First-principles data

gaseous NbF4(OiPr), name: tetrafluoro(isopropoxo)niobium by ωB97M-V//ωB97X-D3(BJ) → O 2p share of the orbital emptied by vertical ionization 40 %, C 2p share of the orbital emptied by vertical ionization 27 %, H 1s share of the orbital emptied by vertical ionization 19 %, F 2p share of the orbital emptied by vertical ionization 8 %, root-mean-square radius of the orbital emptied by vertical ionization 1.8 Å